Computed values

## a-SiO2 with an OH site density of 4.1 sites/nm², bis(cyclopentadienyl)ruthenium adsorbed on a full inhibitor layer of acetic acid (bound by AcOH + OH* → C2H3O2* + H2O; 3.4 per nm²), cell footprint 1.45 nm², gas pressure set to 10 Pa
transition-state theory on rev-vdW-DF2//r²SCAN+rVV10 results
remark: not checked against measurements; one patch of a glass that a learned potential made; the slab has a lower form; with estimated vibrations
base-10 logarithm of the equilibrium fractional coverage of the intact adsorbate at 250 °C, without reactions: -7.5

## β-Si3N4(0001) slab carrying 6.0 OH and 6.0 NH surface groups per nm², bis(2,4-dimethylpentadienyl)ruthenium adsorbed, cell footprint 1.50 nm², gas pressure set to 10 Pa
transition-state theory on r²SCAN+rVV10 results
remark: not checked against measurements; the slab has a lower form
base-10 logarithm of the equilibrium fractional coverage of the intact adsorbate at 250 °C, without reactions: -6.1

## clean W(110), MoCl5 adsorbed on a full inhibitor layer of hexafluoroacetylacetone (enol) (bound by Hhfac → C5HO2F6* + ½ H2; 2.0 per nm²), less one molecule per cell,, cell footprint 1.48 nm², gas pressure set to 10 Pa
transition-state theory on r²SCAN+rVV10 results
remark: not checked against measurements; with estimated vibrations
base-10 logarithm of the equilibrium fractional coverage of the intact adsorbate at 400 °C, without reactions: 0.0

## a-HfO2 with an OH site density of 6.7 sites/nm², (cyclopentadienyl)tris(dimethylamido)hafnium adsorbed on a full inhibitor layer of CF3COOH (bound by CF3COOH + OH* → C2O2F3* + H2O; 4.2 per nm²), cell footprint 1.19 nm², gas pressure set to 10 Pa
transition-state theory on optB88-vdW//r²SCAN+rVV10 results
remark: not checked against measurements; one patch of a glass that a learned potential made; with estimated vibrations
base-10 logarithm of the equilibrium fractional coverage of the intact adsorbate at 250 °C, without reactions: -6.5

## bare TiN(100) slab, tricarbonyl(2,3-dimethylbutadiene)ruthenium adsorbed on a full inhibitor layer of 3-hexyne (bound by hexyne → C6H9* + ½ H2; 2.8 per nm²), less one molecule per cell,, cell footprint 1.78 nm², gas pressure set to 10 Pa
transition-state theory on rev-vdW-DF2//r²SCAN+rVV10 results
remark: not checked against measurements; its electronic state is in doubt; the adsorbed precursor has a lower state, perhaps behind a barrier; with estimated vibrations
base-10 logarithm of the equilibrium fractional coverage of the intact adsorbate at 250 °C, without reactions: -8.9

## clean Cu(111), H2 adsorbed on a full inhibitor layer of pivalic acid (bound by tBuCOOH → C5H9O2* + ½ H2; 3.4 per nm²), cell footprint 1.48 nm², gas pressure set to 10 Pa
transition-state theory on optB88-vdW//r²SCAN+rVV10 results
remark: r2SCAN+rVV10 missed its lab check on layers' densities and losses
base-10 logarithm of the equilibrium fractional coverage of the intact adsorbate at 250 °C, without reactions: -8.8

## amorphous Al2O3 with 7.2 OH per nm², MoCl5 adsorbed on a full inhibitor layer of acetic acid (bound by AcOH + OH* → C2H3O2* + H2O; 5.4 per nm²), less one molecule per cell,, 1.11 nm² cell, gas at 10 Pa
transition-state theory on r²SCAN+rVV10 results
remark: not checked against measurements; one patch of a glass that a learned potential made; the reference layer relaxed to a lower form; the slab has a lower form; with estimated vibrations
base-10 logarithm of the equilibrium fractional coverage of the intact adsorbate at 400 °C, without reactions: -6.7

## clean Ru(0001), trimethylaluminium adsorbed on a full inhibitor layer of butanethiol (bound by BuSH → C4H9S* + ½ H2; 5.7 per nm²), less one molecule per cell,, cell footprint 1.57 nm², gas pressure set to 10 Pa
transition-state theory on rev-vdW-DF2//r²SCAN+rVV10 results
remark: not checked against measurements; with estimated vibrations
base-10 logarithm of the equilibrium fractional coverage of the intact adsorbate at 250 °C, without reactions: -9.0